| formula | symmetry | system | method | remark | formation energy [eV] |
|---|---|---|---|---|---|
| PtAgCu3 | I4mm | neutral Pt vacancy, 45-atom cell, from the pure elements | r2SCAN | - | 1.48 |
| Hf6NbC7 | R-3m, #166 | neutral Hf monovacancy (site 2 of 3), 42-site supercell, all Δμ = 0 relative to the elemental phases | r2SCAN | - | 9.57 |
| ZrMoS4 | P-3m1, #164 | neutral S monovacancy (site 3 of 4), 48-site supercell, all Δμ = 0 relative to the elemental phases | LDA | doubtful: it includes the strain energy of another functional's geometry | 3.94 |
| gillardite (H6Cu3NiO6Cl2) | - | neutral O monovacancy, 36-site supercell, all Δμ = 0 relative to the elemental phases | r2SCAN+rVV10 | doubtful: it includes the strain energy of another functional's geometry | 3.78 |
| B7P4AsSb2 | Cm, #8 | neutral B monovacancy (site 7 of 7), 42-site supercell, all Δμ = 0 relative to the elemental phases | BLYP | doubtful: it includes the strain energy of another functional's geometry | 1.52 |
| Ga6N5Sb | Pm, #6 | neutral N monovacancy (site 5 of 5), 24-site supercell, all Δμ = 0 relative to the elemental phases | OFR2 | doubtful: it includes the strain energy of another functional's geometry | 2.13 |
| NaO2Br | P21/c, #14 | neutral O monovacancy (4-fold site), 32-site supercell, all Δμ = 0 relative to the elemental phases | HSE06 | doubtful: it includes the strain energy of another functional's geometry | 0.02 |
| GeSi2 | P2/m, #10 | neutral Ge monovacancy (site 1 of 2), 48-atom cell, Ge-rich growth conditions | HSE06 | doubtful: it includes the strain energy of another functional's geometry | 4.15 |
| BaAu12 | C2/m | neutral He interstitial, 26-atom cell, Au-rich | r2SCAN | doubtful: it includes the strain energy of another functional's geometry | 2.01 |
| LaAg2Zn10 | P-1, #2 | neutral Ag antisite on the Zn site (next to 2 Ag, 1 La and 11 Zn), 26-site supercell, all Δμ = 0 relative to the elemental phases | r2SCAN | - | 0.18 |
| MgHgZn2Te4 | P3m1, #156 | neutral Te monovacancy (next to 3 Hg and 1 Zn), 32-site supercell, all Δμ = 0 relative to the elemental phases | SevenNet-l3i5 (machine-learned potential) | - | 1.31 |
| Nb2IrCo3 | P63/mmc, #194 | neutral Nb monovacancy, 36-site supercell, all Δμ = 0 relative to the elemental phases | OFR2 | doubtful: it includes the strain energy of another functional's geometry | 3.02 |
| TaMo3Se7Te | P3m1 | neutral Se-on-Mo antisite (site 2 of 3), 36-atom cell, from the pure elements | SG4 | doubtful: it includes the strain energy of another functional's geometry | 4.18 |
| Hf5TiC2N4 | P-3m1, #164 | neutral Hf monovacancy (site 1 of 3), 36-site supercell, all Δμ = 0 relative to the elemental phases | r2SCAN+SOC | doubtful: it includes the strain energy of another functional's geometry | 4.97 |
| LiAgCl2 | P-4m2, #115 | neutral native Ag interstitial, 32-site supercell, all Δμ = 0 relative to the elemental phases | r2SCAN | - | 1.96 |
| V2SnO6 | P-31m | neutral Sn interstitial, 27-atom cell, from the pure elements | PBEsol | doubtful | 4.87 |